DFT results

Within r2SCAN, Mg2NiCuGe2 [Ibam] is found to have a stiffness coefficient c11 of 130 GPa, a stiffness coefficient c12 of 65.2 GPa, a stiffness coefficient c13 of 54.8 GPa, a stiffness coefficient c22 of 157 GPa, a stiffness coefficient c23 of 65.2 GPa and a stiffness coefficient c33 of 131 GPa.